Calculated properties

barium sulfate [No. 215] by hybrid DFT (HSE06) -> computed minimum direct band gap 7.33 eV, computed Eg (with SOC) 6.94 eV